Cu in Fm-3m, surface step with line direction [010] on the (100) plane, no reconstruction, monolayer-high
functional: LDA on rescaled PBEsol geometries
remark: the same calculation in r2SCAN+rVV10 missed its lab check
step line energy normalised by that of a step running along [011]: 1.37
isolated-step energy per unit length (extrapolated from terrace widths of 5.4 to 12.5 Å): 92.0 meV/Å